Calculated properties

Q: What does r2SCAN give for N at the O position in rhombohedral perovskite lanthanum aluminate?
A: The Bader charge on N for defect charge state q = +3 is -0.46 e, the Bader charge on N for defect charge state q = +1 is -1.18 e, the Bader charge on N for defect charge state q = 0 is -1.60 e and the Bader charge on N for defect charge state q = -1 is -2.07 e.

Task: estimate the r2SCAN+rVV10 result for N at the S position in orthorhombic antimony trisulfide (substitutional on Wyckoff letter c (multiplicity 4), antimony coordination number 3, mean neighbour distance 2.75 Å).
Answer: Bader charge on N for defect charge state q = +5 -1.31 e, Bader charge on N for defect charge state q = +4 -1.36 e and Bader charge on N for defect charge state q = -1 -1.53 e